First-principles data

Formula, Symmetry, Case, Functional, Cell volume per atom [Å^3/atom]
LiNi2AlO4, "I4/mmm, #139", -, r²SCAN+U, 8.6
NdCdAsO, "P4/nmm, #129", -, PBE, 20.5
BaMo3O3N2, "P-4m2, #115", -, r²SCAN, 12.5
NaEuPt2Tl, Cc, -, r²SCAN, 22.9
Na2TiN2, "I-42d, #122", -, HSEsol, 13.1
CONBr, "Cmc21, #36", -, HSE06+D3, 19.3
Sr2Al2O5, "Ima2, #46", -, r²SCAN, 12.4
OsP4, P41212, no spin, r²SCAN, 15.5